Computed values

| compound | system | theory | remark | shortest edge of the pseudocubic cell [Å] | middle edge of the pseudocubic cell [Å] | longest edge of the pseudocubic cell [Å] |
|---|---|---|---|---|---|---|
| Ti-substituted Pca2₁ HfO2, 6.25% of cation sites | clamped to the polar phase's (111) plane at -2% biaxial strain, in its own lowest orientation, one quasi-random Hf30Ti2O64 cell | r2SCAN+rVV10 | not checked against measurements | 4.970 | 4.986 | 5.175 |